DFT results

WNi2 [Cmcm, no. 63], +1% biaxial strain in the (001) plane | MACE-MPA-0 (machine-learned potential) | elastic strain energy: 3.369 meV/atom | average of the two in-plane principal stresses (tension taken as positive): 4.262 GPa
Zr3Au2In [P4/mmm, no. 123], +2% uniaxial strain along [001], other dimensions held | PBEsol (remark: doubtful) | elastic strain energy: 4.509 meV/atom
Zr3TiSe8 [Cmmm], -1.5% uniaxial strain along [010] | PET-OMat-S (machine-learned potential) | elastic strain energy: 2.165 meV/atom | tension-positive uniaxial stress: -1.785 GPa
Zn3STe2 [C222, no. 21], -0.75% biaxial strain in the (001) plane | r2SCAN | elastic strain energy: 1.000 meV/atom | average of the two in-plane principal stresses (tension taken as positive): -0.780 GPa
D022 TaPd3 [I4/mmm], +0.8% uniaxial strain along [100] | EAM (force field) | elastic strain energy: -0.363 meV/atom | tension-positive uniaxial stress: -0.891 GPa
HgMg2S2Te [P3m1], +1% uniaxial strain along [0001], other dimensions held | revTPSS | elastic strain energy: 0.608 meV/atom | tension-positive uniaxial stress: 0.740 GPa
MoPt2 [Immm], +2% biaxial strain in the (010) plane, other dimensions held | SevenNet-l3i5 (machine-learned potential) | elastic strain energy: 20.54 meV/atom | average of the two in-plane principal stresses (tension taken as positive): 10.08 GPa
Ru5Pt4 [I4/mmm], +3% uniaxial strain along [110], other dimensions held | SevenNet-l3i5 (machine-learned potential) | elastic strain energy: 13.32 meV/atom | tension-positive uniaxial stress: 9.240 GPa